Computed values

* LaY3 [No. 65]: r2SCAN meta-GGA C44 36.3 GPa, C55 11.5 GPa, C66 33.2 GPa